Computed values

VRh (Pm$\bar{3}$m, no. 221), keeping the VCo lattice
functional: HSE06
calculated energy band gap: 0.00 eV